{"compound": "NiRh₂", "space_group": "Immm", "method": "r2SCAN", "theoretical band gap [eV]": 0.00}